Computed values

When the Ni-Cu compound Ni3Cu5 [No. 10] (+1.5% biaxial strain in the (010) plane) is calculated with revPBE, the atomic volume is 12.0 Å³/atom. When the zirconium titanium hydride ZrTiH4 [No. 12] (-1% biaxial strain in the (001) plane) is calculated with MACE-MPA-0 (machine-learned potential) (remark: doubtful), the strain energy is 1.151 meV/atom and the mean biaxial stress (tension positive) is -2.200 GPa. When the Rh-Co-Pd compound RhCoPd2 [No. 12] is calculated with DFT (PBE), the total magnetic moment per atom is 0.88 Bohr magnetons per atom. We ran r2SCAN meta-GGA on the molybdenum tungsten nitride MoWN2 [No. 187] and found that its average DOS within approximately ±0.2 eV of the Fermi level is 0.517 states/eV per atom.